DFT results

Formula	System	Functional	Remark	Result
intermediate of the gas-phase ligand exchange Co(tmeda)Cl2 + BH3 → CoH(tmeda)Cl + BH2Cl	quartet, with both the old and the new bonds; tmeda: tetramethylethylenediamine	ωB97X-D3(BJ)	-	B–Cl distance (bond formed in the reaction) 2.00 Å; B-Cl Mayer bond order (bond formed by the reaction) 0.65
polar orthorhombic (Pca21) HfO2 with Mg on 3.12% of the cation sites and compensating vacancies on 1.56% of the O sites	(111) film at +3% biaxial strain, one quasi-random Hf31MgO63 cell, single domain, axis 1 the long one and 3 along the polarization as counted from fluorite	DFT (r2SCAN)	not checked against measurements	piezoelectric stress coefficient e$_{31}$ -4.73 C/m2; piezoelectric stress coefficient e$_{32}$ -2.48 C/m2; piezoelectric stress coefficient e$_{15}$ -0.67 C/m2; piezoelectric stress coefficient e$_{24}$ 0.48 C/m2
unsupported 5-cation-layer HfO$_{2}$ ($\bar{1}$11) slab cleaved from the monoclinic P21/c phase	bare slab subjected to a biaxial strain of -1.5%	r²SCAN+rVV10	not checked against measurements	ECoN in cation layer 1 from the surface (mean of both sides) 5.9; ECoN in cation layer 2 from the surface (mean of both sides) 6.8; ECoN in cation layer 3 from the surface (mean of both sides) 6.8
the reaction CHNH* → CH* + NH* on Ru(10-15)	-	harmonic transition-state theory on optB88-vdW//rev-vdW-DF2	the same calculation in rev-vdW-DF2 missed its lab check on barriers	log10 of the rate constant of the forward reaction in s⁻¹ at 200 °C 4.8; log10 of the rate constant of the forward reaction in s⁻¹ at 300 °C 6.3; log10 of the rate constant of the forward reaction in s⁻¹ at 400 °C 7.3; base-10 logarithm of the per-site reverse rate constant in s⁻¹ at 300 °C and unit coverages 1.0